Within r2SCAN, Sc3Co3Ge2Si [P-62m, no. 189] is found to have a shear modulus of 78 GPa and a Young's modulus of 193 GPa.
PrOs4Si2 [Cmmm, no. 65] was studied in PBE, where its shear modulus equals 138.7 GPa and its Young's modulus equals 342 GPa.
LaHg2 [P6/mmm, no. 191] was studied in r2SCAN, where its shear modulus equals 25 GPa and its Young's modulus equals 65 GPa.
Y2Au3Si [Cm, no. 8] was studied in r2SCAN, where its shear modulus equals 44 GPa and its Young's modulus equals 117 GPa.